low-cristobalite SiO2(101) (single-silanol coverage: 4.9 nm⁻²), gain peak (mostly the O-H stretch of hydrogen-bonded OH bonded to Si; the lower in wavenumber of 2 such) in the infrared difference spectrum (after less before, reacting groups only, field normal to the surface, 20 cm-1 line width) of the step O-H* + HfCp(NMe2)3 → O-Hf(C5H5)(NMe2)2* + HNMe2, cell area 1.6 nm² by r2SCAN+rVV10 (remark: not checked against measurements; the product may have lower forms) => ΔI_IR gained per cell (equal-height single line) 860 km/mol
bare silicon (001) surface with a 2×1 reconstruction, gain peak (mostly the Si-H stretch of SiH bonded to three Si) in the infrared difference spectrum (after less before, reacting groups only, field normal to the surface, 20 cm-1 line width) of the step Si2H6(g) → Si2H5* + H* (at neighbouring atoms of two dimers in one row (bare Si and bare Ge)), cell area 2.4 nm² by r2SCAN+rVV10 (remark: not checked against measurements; this method's intensities are noisy on Si and Ge, and weak ones by twofold or more; the product may have lower forms) => ΔI_IR gained per cell (equal-height single line) 12 km/mol